Sc$_4$AsTe$_4$ (C2/m) was studied in PBEsol, where its volume equals 25.2 Å³/atom. Within HSE06, the (001) surface plane of SnS (P4/nmm) (d$_{slab}$ = 11.8 Å) is found to have an electron affinity of 3.19 eV. Experiment gives SnS (Pnma) an electron affinity of 3.65 eV (single crystal, 300 K, XPS and IPES). A neutral S-on-Se antisite (SSe) (next to 4 Zn) in HgZn$_5$S$_4$Se$_2$ (P1) (24-atom simulation cell) was studied in HSEsol, where its calculated widest gap near the Fermi level equals 1.788 eV and its calculated gap between filled and empty levels equals 1.788 eV. The (010) surface plane of YTaN$_2$O (Pmc2$_1$) (d$_{slab}$ = 12.2 Å) was studied in AM05, where its electron affinity equals 2.83 eV.